Calculated properties

## freestanding (111)-oriented nonpolar Pbcn Hf0.5Zr0.5O2 thin film with a thickness of 8 cation layers, indexed with a = 4.9 Å, b = 5.7 Å, c = 5.2 Å, alternating Hf/Zr layers, no adsorbates
r2SCAN+rVV10 results
remark: not checked against measurements; it may have no barrier to the lower form; only metastable
average Bader charge per cation in cation layer 7 from the higher-E_vac surface: 2.68 e
average Bader charge per cation in cation layer 8 from the higher-E_vac surface: 2.62 e